Q: What does HSE06 give for Ti3Cu2O [P4132] (remark: doubtful: it includes the strain energy of another functional's geometry)?
A: The E_form is -0.90 eV atom⁻¹.

Q: What does MS-B86bl give for Sc3HfZr2Ru3Ir3 [Imm2]?
A: The E_form is -0.86 eV atom⁻¹.

Task: estimate the TM result for Ni3Sn2In [Cmcm] (remark: doubtful: it includes the strain energy of another functional's geometry).
Answer: E_form -0.24 eV atom⁻¹

Q: What does r2SCAN give for Mn4AlFeCo2C8 [C2] (remark: doubtful)?
A: The E_form is 0.47 eV atom⁻¹.

Task: estimate the GAM result for HfTiSnSe3S3 [Cm] (remark: doubtful: it includes the strain energy of another functional's geometry).
Answer: E_form -0.59 eV atom⁻¹

Task: estimate the vdW-DF3-opt1 result for TaAu5 [C2/m] (remark: doubtful: it includes the strain energy of another functional's geometry).
Answer: E_form 0.00 eV atom⁻¹

Task: estimate the BEEF-vdW result for HfNi6Ge6 [P6/mmm] (remark: doubtful: it includes the strain energy of another functional's geometry).
Answer: E_form -0.30 eV atom⁻¹

Task: estimate the HSE06 result for ZrPd5Zn4 [P4/mmm] (remark: doubtful: it includes the strain energy of another functional's geometry).
Answer: E_form -0.72 eV atom⁻¹